Computed values

DFT-r2SCAN run on intermetallic Sc4Co3Al16 (P4/mmm) (remark: metallic, and in good metals electrons carry most of the heat) finished: Pugh's ratio B/G = 1.46, longitudinal sound velocity vL = 7.60 km s⁻¹, sound velocity vT (shear mode) = 4.55 km s⁻¹, vm = 5.03 km s⁻¹, Debye temperature (ΘD) = 592 K, κ_min = 1.5 W/(m K)
DFT-r2SCAN run on BiSnSbO6 (P312) finished: Pugh's ratio B/G = 2.21, longitudinal sound velocity vL = 5.64 km s⁻¹, sound velocity vT (shear mode) = 2.99 km s⁻¹, vm = 3.35 km s⁻¹, Debye temperature (ΘD) = 416 K, κ_min = 1.1 W/(m K)
DFT-r2SCAN run on Ti3NiBi (P21/m) (remark: metallic, and in good metals electrons carry most of the heat) finished: Pugh's ratio B/G = 2.24, longitudinal sound velocity vL = 4.67 km s⁻¹, sound velocity vT (shear mode) = 2.47 km s⁻¹, vm = 2.76 km s⁻¹, Debye temperature (ΘD) = 314 K, κ_min = 0.78 W/(m K)
DFT-r2SCAN run on intermetallic Y4MgIr (F-43m) (remark: metallic, and in good metals electrons carry most of the heat) finished: Pugh's ratio B/G = 2.52, longitudinal sound velocity vL = 3.91 km s⁻¹, sound velocity vT (shear mode) = 1.99 km s⁻¹, vm = 2.23 km s⁻¹, Debye temperature (ΘD) = 221 K, κ_min = 0.48 W/(m K)